First-principles data

formula  system  theory  remark  intrinsic-atomic-orbital (IAO) charge of Si (ground state) [e]
SiO₂ on (001) silicon (model 3)  Si atom (bonded to 1 F at 1.61 Å and 3 Si at 2.36 to 2.42 Å; bonded to the added F; 0.8 Å into the Si from the interface) at a Si dangling bond (backed by three Si) with added F (charge 0; 0.1 Å into the Si from the interface) in a stack  HSE06  one small model of the interface  0.62